Computed values

* Ga5P4As [I-4]: DFT (r2SCAN) ΔH_f -0.51 eV atom⁻¹
* Cu2SnS3 [Imm2]: PET-OMat-S (machine-learned potential) ΔH_f -0.34 eV atom⁻¹ [measured: Cu2SnS3 (phase not stated): formation enthalpy = -242.6 kJ/mol (298 K, EMF)]
* Ba2AlSi3 [Imm2]: hybrid DFT (HSE06) (remark: doubtful: it includes the strain energy of another functional's geometry) ΔH_f -0.32 eV atom⁻¹
* AuCaP [P63/mmc]: DFT (PBEsol) ΔH_f -0.93 eV atom⁻¹
* Sn2HfGeO8 [P2/m]: hybrid DFT (HSE06) ΔH_f -2.20 eV atom⁻¹
* Hg4Mg3S5Se2 [R3m]: MS-PBEl (remark: doubtful: it includes the strain energy of another functional's geometry) ΔH_f -0.64 eV atom⁻¹
* ZnSeSC2O6F6 [R3]: r²SCAN+D4 (remark: doubtful: it includes the strain energy of another functional's geometry) ΔH_f -1.40 eV atom⁻¹
* IrRh2V [P4/mmm]: DFT (r2SCAN) ΔH_f -0.46 eV atom⁻¹
* TaTi2Mo3 [P4/mmm]: PET-MAD-S 1.6 (machine-learned potential) ΔH_f -0.11 eV atom⁻¹
* In2Al2NSb3 [Amm2]: rSCAN (remark: doubtful: it includes the strain energy of another functional's geometry) ΔH_f -0.16 eV atom⁻¹
* δ-yttrium dihydride [Fm-3m]: DFT (r2SCAN) ΔH_f -0.81 eV atom⁻¹ [measured: formation enthalpy = -226 kJ/mol (from hydrogen-saturated metal and H2 gas, van't Hoff plot)]
* Ni2Pt2W [C2/m]: hybrid DFT (HSE06) ΔH_f -0.19 eV atom⁻¹
* FeRhPt4 [Amm2]: DFT (PBEsol) ΔH_f -0.06 eV atom⁻¹
* Pb3Zn2SeTe4 [R3m]: hybrid DFT (HSE06) ΔH_f -0.40 eV atom⁻¹
* ZnPd5Ti [P4/mmm]: SG4 ΔH_f -0.44 eV atom⁻¹
* Al3PtTa2 [P63/mmc]: SevenNet-l3i5 (machine-learned potential) ΔH_f -0.59 eV atom⁻¹
* Hf2CN4 [P-3m1]: vdW-DF ΔH_f -1.35 eV atom⁻¹
* Al2NiY [Cmcm]: DFT (r2SCAN) ΔH_f -0.69 eV atom⁻¹
* Li2B2ZrO6 [R-3m]: DFT-LDA (remark: doubtful: it includes the strain energy of another functional's geometry) ΔH_f -2.81 eV atom⁻¹
* Al3AgY3Ge2 [P-62m]: r²SCAN+SOC ΔH_f -0.69 eV atom⁻¹
* GaFe5 [C2/m]: DFT (r2SCAN) ΔH_f -0.09 eV atom⁻¹
* InNaS2 [P-3m1]: RPA@r²SCAN ΔH_f -1.17 eV atom⁻¹
* MgCdSSe [Pmn21]: DFT (r2SCAN) ΔH_f -1.17 eV atom⁻¹
* ZnMg3CsPAs2 [Pmm2]: PET-OMat-S+D3(BJ) (machine-learned potential) ΔH_f -0.57 eV atom⁻¹
* RuCaN [P42/mmc]: DFT (r2SCAN) ΔH_f -0.53 eV atom⁻¹
* GaHfS [P4/nmm]: DFT (PBEsol) ΔH_f -1.10 eV atom⁻¹
* LaY2Cd3 [P-3m1]: DFT (r2SCAN) ΔH_f -0.39 eV atom⁻¹
* CuNiMg2 [Fm-3m]: DFT (r2SCAN) ΔH_f -0.08 eV atom⁻¹
* RuMo3Nb4 [Pmmm]: optB86b-vdW (remark: doubtful: it includes the strain energy of another functional's geometry) ΔH_f -0.19 eV atom⁻¹
* TiTaCr4 [F-43m]: DFT (PBEsol) ΔH_f -0.14 eV atom⁻¹
* Cu2RuW [Amm2]: hybrid DFT (HSE06) ΔH_f 0.29 eV atom⁻¹
* RuYSi [P4/nmm]: PET-OMat-S (machine-learned potential) ΔH_f -0.83 eV atom⁻¹